PBEsol gives intermetallic Ta4VMn5 (P4/mmm) a formation energy per atom of -0.26 eV/atom.
SevenNet-l3i5 (machine-learned potential) predicts that intermetallic Nb6Fe2CuNi (Fmm2) has a formation energy per atom of 0.04 eV/atom.
r2SCAN+rVV10 gives intermetallic Mo3WCr9 (R3m) a formation energy per atom of 0.30 eV/atom.
r2SCAN+D3(BJ) predicts that Sr3Al2SnO9 (P-3m1) has a formation energy per atom of -2.77 eV/atom.
r2SCAN gives Cs2MgZnTl2F8 (Amm2) a formation energy per atom of -2.81 eV/atom.
PET-OMat-S (machine-learned potential) predicts that intermetallic MgSc4Al5 (P4/mmm) has a formation energy per atom of -0.35 eV/atom.
LDA predicts that CaGe2As2 (R-3m) (remark: doubtful: it includes the strain energy of another functional's geometry) has a formation energy per atom of -0.46 eV/atom.
r2SCAN+D3(BJ) predicts that a freestanding sheet of WReSSe3 (Pmn2_1) (1 ML) has a formation energy per atom of -0.36 eV/atom.
HSE06 predicts that YNiIn2 (Cmcm) has a formation energy per atom of -0.56 eV/atom.
OFR2 predicts that AuIn4Sb (R-3m) (remark: doubtful: it includes the strain energy of another functional's geometry) has a formation energy per atom of -0.11 eV/atom.
Experimentally, CrCl2I (phase not stated) has a formation enthalpy of -100 kcal/mol (298 K). rVV10 gives CrCl2I (Cmcm) (remark: not the ground state) a formation energy per atom of -1.10 eV/atom.
r2SCAN+D3(BJ) predicts that GaS2 (gallium sulfide) (P-1) has a formation energy per atom of -0.64 eV/atom.
PET-OMAD-S+D3(BJ) (machine-learned potential) predicts that Al2SnBr6 (aluminum tin bromide) (R3) has a formation energy per atom of -1.07 eV/atom.
rVV10 predicts that a sheet of TiVPtSe6 (Cm) (1 layer) has a formation energy per atom of -0.55 eV/atom.
PBEsol predicts that CaCuP2 (calcium copper phosphide) (Cmcm) has a formation energy per atom of -0.66 eV/atom.
PET-OMat-S (machine-learned potential) gives Tl2TeCl4IBr (I4) a formation energy per atom of -0.90 eV/atom.
PET-OMat-S (machine-learned potential) gives Ag2SiTe3 (Cmc2_1) a formation energy per atom of -0.08 eV/atom.
r2SCAN gives intermetallic FeCoNi5Pt (Immm) a formation energy per atom of -0.10 eV/atom.
r2SCAN+D3(BJ) predicts that a sheet of ZrSnTe4 (P2/m) (1 layer) has a formation energy per atom of -0.47 eV/atom.
PET-OMAD-S (machine-learned potential) predicts that intermetallic Pd4PtAg3 (Pm) has a formation energy per atom of -0.02 eV/atom.
r2SCAN predicts that intermetallic WNi2Pt4Cu5 (Cm) has a formation energy per atom of -0.14 eV/atom.
r2SCAN+rVV10 gives intermetallic La5CoAu2 (Pbam) a formation energy per atom of -0.47 eV/atom.
PBEsol gives ordered Ag2Zn0.5Cd0.5GeSe3Te (Pm) a formation energy per atom of -0.18 eV/atom.
MACE-MPA-0 (machine-learned potential) gives ZnCd3O8 (R-3) a formation energy per atom of -0.74 eV/atom.
HSE06 predicts that Ta3Ge2 (tantalum germanide) (P4/mbm) (remark: doubtful: it includes the strain energy of another functional's geometry) has a formation energy per atom of -0.40 eV/atom.
r2SCAN predicts that Nb3MoIr6Co6 (Imm2) has a formation energy per atom of -0.32 eV/atom.
r2SCAN+D3(BJ) predicts that AgCrO3F (C2/m) has a formation energy per atom of -1.55 eV/atom.
MACE-MPA-0 (machine-learned potential) gives Zn2HfSnO6 (zinc hafnium tin oxide) (P2_1/c) a formation energy per atom of -2.19 eV/atom.
HSE06 predicts that intermetallic CsKZnSn (Ama2) (remark: doubtful: it includes the strain energy of another functional's geometry) has a formation energy per atom of -0.18 eV/atom.
BEEF-vdW gives ordered NbRhAs0.75P0.25 (Pm) a formation energy per atom of -0.65 eV/atom.
HSE06 gives HgB2SnO6 (R-3) a formation energy per atom of -1.85 eV/atom.
WC predicts that MoNi2Si3 (molybdenum nickel silicide) (Pmc2_1) (remark: doubtful: it includes the strain energy of another functional's geometry) has a formation energy per atom of -0.53 eV/atom.